First-principles data

[r²SCAN+rVV10] Zn(0001)/Na2Se(111) stack: minimum interfacial distance = 2.73 angstrom, interfacial dipole energy = 1.62 eV
[r²SCAN+rVV10] Au(111)/cubic LaAlO3(110) stack: minimum interfacial distance = 2.27 angstrom, interfacial dipole energy = 0.920 eV
[r²SCAN+rVV10] WSi2(110)/LaNbO4(010) stack, coincidence cell 2: minimum interfacial distance = 1.76 angstrom, interfacial dipole energy = 1.00 eV
[r²SCAN+rVV10] PtTe2(0001)/Mg4Nb2O9(0001) stack: minimum interfacial distance = 2.98 angstrom, interfacial dipole energy = 0.282 eV
[r²SCAN+rVV10] OsP2(101)/InP(100) stack: minimum interfacial distance = 2.12 angstrom
[r²SCAN+rVV10] Pm-3m LiTl(110) on Ia-3 La2O3(110): minimum interfacial distance = 1.82 angstrom, interfacial dipole energy = 2.25 eV
[r²SCAN+rVV10] Ag(110)/IrP3(110) stack, coincidence cell 2: minimum interfacial distance = 2.56 angstrom, interfacial dipole energy = -0.156 eV
[r²SCAN+rVV10] Ag(111)/K3Bi(0001) stack: minimum interfacial distance = 2.99 angstrom, interfacial dipole energy = 2.61 eV
[r²SCAN+rVV10] I-42d CuAlS2(110) on Fd-3m C(110), fit 2: minimum interfacial distance = 1.89 angstrom
[r²SCAN+rVV10] Lu(10-10)/polar orthorhombic ZrO2(100) stack: minimum interfacial distance = 2.03 angstrom, interfacial dipole energy = -0.333 eV
[r²SCAN+rVV10] Cu(110)/BaTe(100) stack, coincidence cell 2: minimum interfacial distance = 2.74 angstrom, interfacial dipole energy = 1.71 eV
[r²SCAN+rVV10] AlTi4N3(0001)/ZnTe(100) stack: minimum interfacial distance = 2.60 angstrom, interfacial dipole energy = 1.07 eV
[r²SCAN+rVV10] LaNi2(110)/trigonal GeO2(10-11) stack: minimum interfacial distance = 2.26 angstrom
[r²SCAN+rVV10] Ba4Sb2O(101)/trigonal SiO2(10-10) stack: minimum interfacial distance = 1.59 angstrom
[r²SCAN+rVV10] Pb(100)/SiO2(001) (I-42d) stack: minimum interfacial distance = 2.41 angstrom
[r²SCAN+rVV10] Au(100)/CdO(100) stack: minimum interfacial distance = 2.42 angstrom, interfacial dipole energy = 0.823 eV
[r²SCAN+rVV10] Fm-3m Cu(110) on P4/nmm LaCuOSe(101): minimum interfacial distance = 1.98 angstrom, interfacial dipole energy = 0.557 eV
[r²SCAN+rVV10] Sc5Si3(0001)/trigonal La2O3(0001) stack: minimum interfacial distance = 2.02 angstrom, interfacial dipole energy = 1.41 eV
[r²SCAN+rVV10] LaOF(001)/Cu2O(110) stack, coincidence cell 2: minimum interfacial distance = 1.83 angstrom
[r²SCAN+rVV10] Fm-3m Al(110) on Pbam PbZrO3(001): minimum interfacial distance = 1.86 angstrom, interfacial dipole energy = 1.87 eV
[r²SCAN+rVV10] Na(100)/YPtSb(100) stack: minimum interfacial distance = 2.95 angstrom, interfacial dipole energy = -1.15 eV
[r²SCAN+rVV10] Cu(100)/LuN(100) stack: minimum interfacial distance = 2.09 angstrom, interfacial dipole energy = 1.70 eV
[r²SCAN+rVV10] Pm-3m ZrIr3(111) on Fdd2 PtF4(100): minimum interfacial distance = 2.05 angstrom, interfacial dipole energy = -4.92 eV
[r²SCAN+rVV10] Au(111)/YVO4(110) stack: minimum interfacial distance = 2.48 angstrom, interfacial dipole energy = 0.320 eV
[r²SCAN+rVV10] P6222 NbGe2(10-10) on P-3m1 Ba3MgNb2O9(11-20): minimum interfacial distance = 1.93 angstrom, interfacial dipole energy = 0.754 eV
[r²SCAN+rVV10] hexagonal C(0001)/Ba4Sb2O(001) stack: minimum interfacial distance = 3.12 angstrom, interfacial dipole energy = 0.858 eV
[r²SCAN+rVV10] TiAl(101)/CaNb2O4(010) stack: minimum interfacial distance = 3.04 angstrom, interfacial dipole energy = 2.10 eV
[r²SCAN+rVV10] TaO2(100)/TlBiTe2(0001) stack: minimum interfacial distance = 2.76 angstrom, interfacial dipole energy = 0.882 eV
[r²SCAN+rVV10] Fm-3m Rh(110) on I-42d CuGaS2(110): minimum interfacial distance = 2.22 angstrom, interfacial dipole energy = -0.284 eV
[r²SCAN+rVV10] YB12(110)/Ag2BaSnS4(100) stack: minimum interfacial distance = 1.83 angstrom, interfacial dipole energy = 0.201 eV
[r²SCAN+rVV10] Ag(110)/CdSiAs2(101) stack: minimum interfacial distance = 2.56 angstrom, interfacial dipole energy = -0.438 eV
[r²SCAN+rVV10] PrHg(100)/RbF(100) stack, coincidence cell 2: minimum interfacial distance = 2.54 angstrom, interfacial dipole energy = 3.14 eV